Simulation summary

We ran r2SCAN on a Zn atom (bonded to 4 O and 1 H; to 5 O without the defect; 1.84 Å from the defect) at an O vacancy holding one H (charge -1; as H on metal; the missing O was bonded to 1 In, 1 Ga and 1 Zn; nearest metals Ga at 1.8 Å, Zn at 1.9 Å, In at 2.6 Å, Ga at 2.8 Å and Ga at 3.4 Å) in low-density amorphous InGaZnO₄ (5.53 g/cm³) (remark: such values missed their lab check; a learned potential made the glass; metals trap two of the electrons, and in HSE06 such forms are almost never as stable as charge +1) and found that its ⁶⁷Zn quadrupolar coupling constant C_Q is 23.3 MHz and its quadrupolar asymmetry parameter ηQ is 0.28.